Computed values

Task: estimate the HSE06 on r²SCAN geometries result for a Zn atom (bonded to 4 O; 3.88 Å from the defect) at an O vacancy (charge 0; the missing O was bonded to 1 Ga and 2 Zn; nearest metals Zn at 1.6 Å, Zn at 1.6 Å, Ga at 2.4 Å, Zn at 2.7 Å and Zn at 2.8 Å) in amorphous oxide of Ga and Zn in the atomic ratio 1:5 (remark: such values missed their lab check; a learned potential made the glass).
Answer: nuclear quadrupole coupling constant C_Q of ⁶⁷Zn -13.2 MHz

Task: estimate the r2SCAN result for a Zn atom (bonded to 4 O at 1.86 to 2.05 Å) in amorphous oxide of Ga and Zn in the atomic ratio 1:2 (melt-quench model no. 5, without defects) (remark: such values missed their lab check; a learned potential made the glass; the sign means little, as η is near 1).
Answer: nuclear quadrupole coupling constant C_Q of ⁶⁷Zn 21.0 MHz and EFG asymmetry parameter η 0.91